formula, case, functional, remark, mean static electronic polarizability [Å³]
gaseous Zr(vinyl)(NMe2)3, name: tris(dimethylamido)(vinyl)zirconium, ωB97M-V without VV10//ωB97X-D3(BJ), not checked against measurements, 26.3
gaseous B(iPr)3, name: triisopropylborane, ωB97M-V without VV10//ωB97X-D3(BJ), not checked against measurements, 18.6